Calculated properties

CsTiSe₂ in C2/c / DFT (r2SCAN) / average distance from the Cs site to its 8 nearest neighbors: 3.859 Å